Compound	Space group	System	Theory	Remark	Result
In2CoAgAu2	P-4m2	-	HSE06 hybrid DFT	not the ground state	DOS within ~0.2 eV of EF 0.345 states/eV per atom; electron spin polarization in an energy window around EF -8.58 %; elastic stiffness c11 67.99 GPa; elastic stiffness c12 84.29 GPa; elastic stiffness c13 76.35 GPa; elastic stiffness c33 102.7 GPa
AgNi5	P4/mmm	keeping the Ni5Cu lattice	PBEsol+SOC	-	DOS within ~0.2 eV of EF 1.417 states/eV per atom; max. atomic spin moment ms 0.622 μB; highest atom-resolved orbital moment mL in absolute value 0.047 μB
GaFe5	Cmmm	ε_biax = -0.8% in the (001) plane	DFT-LDA	-	DOS within ~0.2 eV of EF 0.943 states/eV per atom; electron spin polarization in an energy window around EF -14.59 %; max. atomic spin moment ms 2.289 μB
CeCoSi2	Cmcm	-	rVV10	-	DOS within ~0.2 eV of EF 1.338 states/eV per atom; electron spin polarization in an energy window around EF -4.07 %; max. atomic spin moment ms 0.596 μB
Ga2PSb	P3m1	+1% uniaxial strain along [1-100]	mBEEF	-	DOS within ~0.2 eV of EF 0.027 states/eV per atom
Fe2YMg2	I4/mmm	-	DFT (PBEsol)	-	DOS within ~0.2 eV of EF 0.639 states/eV per atom; electron spin polarization in an energy window around EF -19.67 %; max. atomic spin moment ms 1.812 μB
PbLu	Cmcm	keeping the ScPb lattice	r2SCAN+SOC	-	DOS within ~0.2 eV of EF 0.446 states/eV per atom; Fermi-surface average of vF 5.530 10⁵ m/s
AgRhW2	I4/mmm	-	HSE06 hybrid DFT	-	DOS within ~0.2 eV of EF 0.644 states/eV per atom; Fermi-surface average of vF 4.410 10⁵ m/s
NiCrBaAs2	I-4m2	ε_biax = +1.2% in the (100) plane	TASK	doubtful	DOS within ~0.2 eV of EF 0.466 states/eV per atom; electron spin polarization in an energy window around EF 99.59 %; max. atomic spin moment ms 3.413 μB
InRh2Li	Fm-3m	-	PBEsol+D3(BJ)-ATM	-	DOS within ~0.2 eV of EF 0.826 states/eV per atom; Fermi-surface average of vF 4.608 10⁵ m/s
HfZr2	P6/mmm	-	AM05	-	DOS within ~0.2 eV of EF 0.774 states/eV per atom; Fermi-surface average of vF 3.764 10⁵ m/s
CsLiO2Cl	Cm	-	HSEsol+SOC	-	DOS within ~0.2 eV of EF 0.210 states/eV per atom
Ti3Se	Cmcm	-	WC	-	DOS within ~0.2 eV of EF 0.811 states/eV per atom
Au4SrP2	R-3m	-	r2SCAN meta-GGA	-	DOS within ~0.2 eV of EF 0.176 states/eV per atom
ZnAg2	I4/mmm	ε_biax = +2.4% in the (100) plane	HSE06 hybrid DFT	-	DOS within ~0.2 eV of EF 0.245 states/eV per atom; Fermi-surface average of vF 13.50 10⁵ m/s; average of the two in-plane principal stresses (tension taken as positive) 1.087 GPa
Au2Ni3Y	P6/mmm	-	HSE06 hybrid DFT	-	DOS within ~0.2 eV of EF 0.422 states/eV per atom